Formula  Symmetry  System  lab value  Method  Remark  Result
L10 NiFe  P4/mmm  pressurized to 15 GPa  Fe0.5Ni0.5 (alloy, Fm-3m) at ambient pressure: ordered moment 2.54 μB (single crystal, for Fe, 300 K, disordered, neutron scattering)  r2SCAN  -  density of states at the Fermi energy 0.520 states/eV per atom; mean Fermi speed 5.693 10⁵ m/s; spin polarization near the Fermi level -53.39 %; largest on-site spin moment 2.855 μ_B
BaCaTiNbO6  P4mm  -  -  LAK  -  density of states at the Fermi energy 0.228 states/eV per atom
rock-salt niobium carbide  -  -  -  PBE+SOC  -  density of states at the Fermi energy 0.348 states/eV per atom; mean Fermi speed 8.270 10⁵ m/s
ordered GaTe0.5S0.5  R-3m  -  -  revPBE  -  density of states at the Fermi energy 0.428 states/eV per atom; mean Fermi speed 9.414 10⁵ m/s
TiSiTe2  Pmm2  pressurized to 1.5 GPa  -  r2SCAN  -  density of states at the Fermi energy 0.455 states/eV per atom
LaPtInSi2  Pmm2  under uniaxial strain of +2% in the [100] direction  -  PBE  -  density of states at the Fermi energy 0.377 states/eV per atom; energy difference ΔE with respect to the unstrained lattice 1.681 meV atom⁻¹; uniaxial stress σ (positive in tension) 1.452 GPa
TlAl7  R-3m  -  -  PBE+D3  -  density of states at the Fermi energy 0.427 states/eV per atom
Sr2ZrVO6  P4/mmm  biaxial ε∥ = +3%, (001) plane  -  WC  -  density of states at the Fermi energy 0.265 states/eV per atom; spin polarization near the Fermi level 100 %; largest on-site spin moment 0.963 μ_B
Pb2BiVO6  P4/mmm  pressurized to 6 GPa  -  rev-vdW-DF2  not the ground state; doubtful  density of states at the Fermi energy 0.174 states/eV per atom
Mn2FeCo  P4/mmm  -  -  SCAN  -  density of states at the Fermi energy 0.470 states/eV per atom; mean Fermi speed 3.589 10⁵ m/s; spin polarization near the Fermi level 69.57 %; largest on-site spin moment 2.972 μ_B
TiNbO4  Cmmm  -  -  rev-vdW-DF2  -  density of states at the Fermi energy 0.632 states/eV per atom
InBP2  R3m  pressurized to 6 GPa  -  PBE  -  density of states at the Fermi energy 0.223 states/eV per atom; mean Fermi speed 4.923 10⁵ m/s
TiMo  Cmmm  at 4 GPa  -  LDA  -  density of states at the Fermi energy 1.020 states/eV per atom; mean Fermi speed 5.076 10⁵ m/s
ordered Sn0.5Ge0.5  C2/m  +2.25% (001) biaxial strain, out-of-plane dimension fixed  -  optB86b-vdW  -  density of states at the Fermi energy 0.547 states/eV per atom; energy difference ΔE with respect to the unstrained lattice 9.643 meV atom⁻¹; mean in-plane stress σ∥ (positive = tensile) 2.761 GPa
In4C2Ge  R3m  pressurized to 3 GPa  -  r2SCAN  doubtful  density of states at the Fermi energy 0.268 states/eV per atom
NbMoSe4  P-6m2  pressurized to 6 GPa  -  rev-vdW-DF2  -  density of states at the Fermi energy 0.452 states/eV per atom
CaHoPd2  Fm-3m  +3% (001) biaxial strain, out-of-plane dimension fixed  -  PBE  not the ground state; doubtful  density of states at the Fermi energy 8.141 states/eV per atom
Ag2Ga  P-62m  -  -  PBE  doubtful  density of states at the Fermi energy 0.354 states/eV per atom
Cd3S2Se  P-3m1  +1% biaxial strain in the (10-10) plane  -  PBEsol  -  density of states at the Fermi energy 0.114 states/eV per atom; energy difference ΔE with respect to the unstrained lattice 1.607 meV atom⁻¹; mean in-plane stress σ∥ (positive = tensile) 1.234 GPa
ordered ReSe1.5Te0.5  -  2D form  -  WC  -  density of states at the Fermi energy 0.276 states/eV per atom
L12 Ni3Fe  Pm-3m  -  ordered moment 3 μB (for Fe, ordered alloy, approximate value, neutron scattering)  LDA  -  density of states at the Fermi energy 0.798 states/eV per atom; mean Fermi speed 2.978 10⁵ m/s; spin polarization near the Fermi level -61.64 %; largest on-site spin moment 2.829 μ_B
VWO5  I4mm  -  -  r2SCAN  -  density of states at the Fermi energy 0.269 states/eV per atom; spin polarization near the Fermi level 83.97 %
nitinol (TiNi)  P4/nmm  -  -  r2SCAN  -  density of states at the Fermi energy 1.086 states/eV per atom; mean Fermi speed 2.133 10⁵ m/s
gamma-TiCu  -  +1% (100) biaxial strain, out-of-plane dimension fixed  -  PBE  -  density of states at the Fermi energy 0.635 states/eV per atom; mean Fermi speed 3.839 10⁵ m/s
L12 PtNi3  -  -  -  r²SCAN+rVV10  -  density of states at the Fermi energy 1.322 states/eV per atom; mean Fermi speed 2.504 10⁵ m/s; spin polarization near the Fermi level -78.98 %; largest on-site spin moment 0.822 μ_B
WC-type tantalum nitride  -  biaxial ε∥ = -2.4%, (0001) plane  -  PBEsol  -  density of states at the Fermi energy 0.030 states/eV per atom; energy difference ΔE with respect to the unstrained lattice 33.48 meV atom⁻¹; mean in-plane stress σ∥ (positive = tensile) -21.90 GPa
Ta2NbC3  P-3m1  pressurized to 6 GPa  -  r2SCAN  -  density of states at the Fermi energy 0.269 states/eV per atom
ZnSiPBi  R3m  -  -  PBEsol+D3(BJ)  doubtful: the k-mesh, or the interpolation on it, may be too coarse  density of states at the Fermi energy 0.661 states/eV per atom; mean Fermi speed 5.157 10⁵ m/s
TiPSe3  -  2D form, using the TiPS3 cell parameters  -  LDA  doubtful  density of states at the Fermi energy 0.757 states/eV per atom; spin polarization near the Fermi level 0.32 %; largest on-site spin moment 0.442 μ_B
MgCoAu  Amm2  pressurized to 10 GPa  -  PBEsol  -  density of states at the Fermi energy 0.776 states/eV per atom; spin polarization near the Fermi level -54.04 %; largest on-site spin moment 1.472 μ_B
Sn4Ge3C  P-43m  -  -  PBE  -  density of states at the Fermi energy 0.113 states/eV per atom
bcc tin  -  pressurized to 0.5 GPa  -  PBE  -  density of states at the Fermi energy 0.602 states/eV per atom; mean Fermi speed 14.60 10⁵ m/s; elastic stiffness coefficient c11 39.02 GPa; elastic stiffness coefficient c12 54.73 GPa; elastic stiffness coefficient c44 17.66 GPa